First-principles data

| Compound | Space group | Case | Theory | Result |
|---|---|---|---|---|
| Na6LiAl3Ge2O12 | P1 | - | DFT-r2SCAN | magnetic moment 0.0 Bohr magnetons per atom |
| N1 Pt2 Zr2 | P3̄m1 | (011̄2) surface | DFT-r2SCAN | surface energy 1.2 J m-2 |
| Ge5 N10 O6 Re4 Zn3 | R3m | - | DFT-PBEsol | B0 241 GPa |
| Sc3Zr7Mo2N12 | C2/m | - | DFT-r2SCAN | B0 257 GPa |